Computed values

Crystal  Symmetry  Case  Method  Remark  Ionization potential (IP) [eV]
Sc4C2SbTe  P-6m2  (11-20) surface, 6.9 Å film  TM  -  4.1
(110) NaMnSi2O6 pyroxene surface  -  12.6 Å film  r2SCAN+rVV10  -  5.6
Ga3 In5 Se6 Te2  Cm, #8  freestanding sheet, 2 layers  rVV10  -  5.5
(001) Cu3 Nb2 O8 surface  P-1, #2  17.3 Å film  r2SCAN+D3(BJ)  not the ground state  7.5